{"compound": "w-InN", "system": "arsenic substituting for nitrogen", "method": "hybrid DFT (HSE06)", "distance from the As atom to its nearest neighbour, In (charge +1) [Å]": 2.51, "displacement of the As atom from the lattice site (charge +1) [Å]": 0.12, "distance from the As atom to its nearest neighbour, In (charge 0) [Å]": 2.47, "displacement of the As atom from the lattice site (charge 0) [Å]": 0.09}